{"compound": "clean Co(0001)", "system": "reaction HfCl4 → HfCl3* + Cl* at a full inhibitor layer of butanethiol (bound by BuSH → C4H9S* + ½ H2; 6.1 per nm²), 1.47 nm² cell, gas at 10 Pa", "method": "transition-state theory on rev-vdW-DF2//r²SCAN+rVV10", "remark": "not checked against measurements; an inhibitor lifts off the surface, over an unknown barrier; from a constrained structure, not a true saddle; includes a rearrangement of the surface; with estimated vibrations", "log10 of the rate constant from the adsorbed state in s⁻¹ at 250 °C": -11.8}
{"compound": "clean (100) surface of TiN", "system": "reaction Mo(PhEt)2 → C16H19Mo* + H* (by C-H scission, on the surface's metal atoms; Mo(PhEt)2 = bis(ethylbenzene)molybdenum) at a full inhibitor layer of bis(dimethylamino)dimethylsilane (bound by SiMe2(NMe2)2 → SiC4H12N* + C2H6N*; 1.1 per nm²), less one molecule per cell,, 1.78 nm² cell, gas at 10 Pa", "method": "transition-state theory on optB88-vdW//r²SCAN+rVV10", "remark": "not checked against measurements; from a constrained structure, not a true saddle; with estimated vibrations", "log10 of the rate constant from the adsorbed state in s⁻¹ at 250 °C": 3.6}
{"compound": "amorphous SiO2 film surface with an areal OH density of 4.1/nm²", "system": "reaction O-H* + Mo(NtBu)2(NMe2)2 → O-Mo(NtBu)2(NMe2)* + HNMe2 (Mo(NtBu)2(NMe2)2 = bis(tert-butylimido)bis(dimethylamido)molybdenum) at a full inhibitor layer of butylphosphonic acid (bound by BuPO3H2 + OH* → PC4H10O3* + H2O; 3.4 per nm²), less one molecule per cell,, 1.45 nm² cell, gas at 10 Pa", "method": "transition-state theory on ωB97M-V//r²SCAN+rVV10", "remark": "not checked against measurements; a lower path may exist; one patch of a glass that a learned potential made; the slab has a lower form; with estimated vibrations", "log10 of the rate constant from the adsorbed state in s⁻¹ at 250 °C": 1.4}
{"compound": "amorphous Si3N4 with 4.3 NH2 and 4.3 NH per 100 Å² of surface", "system": "reaction N-H* + Ru(PhEt)(Et-chd) → N-Ru(PhEt)(Et-chd·H)* (Ru(PhEt)(Et-chd) = (1-ethyl-1,4-cyclohexadiene)(ethylbenzene)ruthenium), 1.16 nm² cell, gas at 10 Pa", "method": "transition-state theory on rev-vdW-DF2//r²SCAN+rVV10", "remark": "this method missed its lab check on sticking probabilities; a lower path may exist; crowded by its periodic images; its edge-sharing tetrahedra may be unusually reactive; one patch of a glass that a learned potential made; the slab has a lower form; with estimated vibrations", "log10 of the rate constant from the adsorbed state in s⁻¹ at 250 °C": -3.6}
{"compound": "bare W(110)", "system": "reaction HfCp(NMe2)3 → Hf(C5H5)(NMe2)2* + NMe2* (HfCp(NMe2)3 = (cyclopentadienyl)tris(dimethylamido)hafnium) at a full inhibitor layer of butyl(dimethylamino)dimethylsilane (bound by SiMe2(nBu)(NMe2) → SiC8H20N* + ½ H2; 2.0 per nm²), less one molecule per cell,, 1.48 nm² cell, gas at 10 Pa", "method": "transition-state theory on optB88-vdW//r²SCAN+rVV10", "remark": "not checked against measurements; from a constrained structure, not a true saddle; the top may be a constrained point on the way into the layer; with estimated vibrations", "log10 of the rate constant from the adsorbed state in s⁻¹ at 250 °C": -2.0}
{"compound": "clean Ru(0001)", "system": "reaction RuO4 → RuO3* + O* at a full inhibitor layer of butanethiol (bound by BuSH → C4H9S* + ½ H2; 5.7 per nm²), 1.57 nm² cell, gas at 10 Pa", "method": "transition-state theory on optB88-vdW//r²SCAN+rVV10", "remark": "not checked against measurements; each molecule is taken to wait as the bound ion; from a constrained structure, not a true saddle; the adsorbed precursor is ionized, so this holds only at about one per cell; the inhibitors move aside, over an unknown barrier; the rate leaves out the wait in a deeper state, so may be far too fast; the top may be a constrained point on the way into the layer; with estimated vibrations", "log10 of the rate constant from the adsorbed state in s⁻¹ at 250 °C": -1.3}
{"compound": "amorphous HfO2 film surface with an areal OH density of 6.7/nm²", "system": "reaction O-H* + HfCp2Cl2 → O-Hf(C5H5)Cl2* + CpH (HfCp2Cl2 = dichlorobis(cyclopentadienyl)hafnium) at a full inhibitor layer of aniline (bound by aniline + OH* → C6H6N* + H2O; 4.2 per nm²), 1.19 nm² cell, gas at 10 Pa", "method": "transition-state theory on HSE06-D3(BJ)//r²SCAN+rVV10", "remark": "not checked against measurements; from a constrained structure, not a true saddle; one patch of a glass that a learned potential made; with estimated vibrations", "log10 of the rate constant from the adsorbed state in s⁻¹ at 250 °C": -44.8}
{"compound": "Cu2O(100) with 5.6 bridging OH per nm² (a model of copper's native oxide)", "system": "reaction O-[C3H9Si]* + MoCl5 → O-MoCl4* + [C3H9Si]Cl at a full inhibitor layer of (dimethylamino)trimethylsilane (bound by SiMe3(NMe2) + H* → SiC3H9* + C2H7N; 2.8 per nm²), less one molecule per cell,, 1.43 nm² cell, gas at 10 Pa", "method": "transition-state theory on rev-vdW-DF2//r²SCAN+rVV10", "remark": "not checked against measurements; an unconfirmed saddle; with estimated vibrations", "log10 of the rate constant from the adsorbed state in s⁻¹ at 400 °C": -2.0}
{"compound": "amorphous Al2O3 with 7.2 OH per nm²", "system": "reaction O-[C4H12NSi]* + Ru(EtCp)2 → O-Ru(EtCp)* + [C4H12NSi]EtCp (Ru(EtCp)2 = bis(ethylcyclopentadienyl)ruthenium) at a full inhibitor layer of bis(dimethylamino)dimethylsilane (bound by SiMe2(NMe2)2 + H* → SiC4H12N* + C2H7N; 1.8 per nm²), less one molecule per cell,, 1.11 nm² cell, gas at 10 Pa", "method": "transition-state theory on rev-vdW-DF2//r²SCAN+rVV10", "remark": "not checked against measurements; a higher saddle may lie on the way; from a constrained structure, not a true saddle; one patch of a glass that a learned potential made; the slab has a lower form; with estimated vibrations", "log10 of the rate constant from the adsorbed state in s⁻¹ at 250 °C": -26.9}
{"compound": "amorphous TiO2 film surface with an areal OH density of 4.1/nm²", "system": "reaction O-H* + Ru(tmm)(CO)3 → O-Ru(CO)3(tmm·H)* (Ru(tmm)(CO)3 = tricarbonyl(trimethylenemethane)ruthenium) at a full inhibitor layer of trimethoxy(propyl)silane (bound by Si(nPr)(OMe)3 + H* → SiC5H13O2* + CH4O; 2.0 per nm²), 1.46 nm² cell, gas at 10 Pa", "method": "transition-state theory on optB88-vdW//r²SCAN+rVV10", "remark": "not checked against measurements; one patch of a glass that a learned potential made; with estimated vibrations", "log10 of the rate constant from the adsorbed state in s⁻¹ at 250 °C": -6.0}
{"compound": "amorphous WO3 with 4.1 OH/nm² (model of the native oxide on W)", "system": "reaction MoCl5 → MoCl4* + Cl* at a full inhibitor layer of butylphosphonic acid (bound by BuPO3H2 + OH* → PC4H10O3* + H2O; 1.4 per nm²), 1.46 nm² cell, gas at 10 Pa", "method": "transition-state theory on HSE06-D3(BJ)//r²SCAN+rVV10", "remark": "not checked against measurements; from a constrained structure, not a true saddle; one patch of a glass that a learned potential made; with estimated vibrations", "log10 of the rate constant from the adsorbed state in s⁻¹ at 400 °C": 9.4}
{"compound": "clean Mo(110)", "system": "reaction Mo(CO)6 → Mo(CO)5* + CO* at a full inhibitor layer of pyrrole (bound by pyrrole → C4H4N* + ½ H2; 4.6 per nm²), 1.54 nm² cell, gas at 10 Pa", "method": "transition-state theory on rev-vdW-DF2//r²SCAN+rVV10", "remark": "not checked against measurements; a structure isn't fully relaxed; from a constrained structure, not a true saddle; with estimated vibrations", "log10 of the rate constant from the adsorbed state in s⁻¹ at 250 °C": -26.6}